Q: What does DFT-r2SCAN give for anatase TiO2 (I41/amd) with Cl on 1.56% of the O sites (9.1×10²⁰ cm⁻³) (periodic array of neutral dopants, at the undoped r2SCAN lattice, a competing form, site symmetry mm2) (remark: not checked against measurements)?
A: The energy relative to the preferred form with site symmetry m is 0.12 eV, the mean nearest-neighbour distance of chlorine is 2.338 Å, the shortest distance from Cl to an atom in its first coordination shell is 2.266 Å, the longest Cl nearest-neighbor bond length is 2.481 Å and the displacement of the Cl atom from its ideal lattice site is 0.44 Å.

Q: What does DFT-r2SCAN give for hexagonal SiC (4H, P6₃mc) with 3.0×10²¹ O atoms/cm³ occupying 6.25% of the C positions (periodic array of neutral dopants, site beside 4 Si (hexagonal), at the undoped r2SCAN lattice, second-lowest competing form, moved to the site beside 4 Si (quasi-cubic), site symmetry 3m) (remark: not checked against measurements)?
A: The energy relative to the preferred form with site symmetry m is 0.24 eV, the mean nearest-neighbour distance of oxygen is 2.146 Å, the shortest distance from O to an atom in its first coordination shell is 1.703 Å, the longest O nearest-neighbor bond length is 2.293 Å and the displacement of the O atom from its ideal lattice site is 0.14 Å.

Task: estimate the DFT-r2SCAN result for crystalline InGaZnO$_4$ (R3m) at a substitutional W doping level of 3.1×10²¹/cm³ (Zn-site fraction 25%) (crystal with Ga and Zn in separate layers, periodic array of neutral dopants, at the undoped r2SCAN lattice, second-lowest competing form, site symmetry 3m) (remark: not checked against measurements).
Answer: energy relative to the preferred form with site symmetry m 0.22 eV, mean nearest-neighbour distance of tungsten 2.027 Å, shortest distance from W to an atom in its first coordination shell 1.971 Å, longest W nearest-neighbor bond length 2.191 Å, displacement of the W atom from its ideal lattice site 0.12 Å and net magnetic moment per dopant 2.43 Bohr magnetons

Task: estimate the DFT-r2SCAN result for MgZnO2 (Pmc21) with Cl on 1.56% of the O sites (6.6×10²⁰ cm⁻³) (ordered alloy, periodic array of neutral dopants, site beside 2 Mg and 2 Zn, at the undoped r2SCAN lattice, a competing form, moved to the site beside 2 Mg and 2 Zn, site symmetry m) (remark: not checked against measurements).
Answer: energy relative to the preferred form with site symmetry m 0.27 eV, mean nearest-neighbour distance of chlorine 2.379 Å, shortest distance from Cl to an atom in its first coordination shell 2.357 Å, longest Cl nearest-neighbor bond length 2.435 Å and displacement of the Cl atom from its ideal lattice site 0.08 Å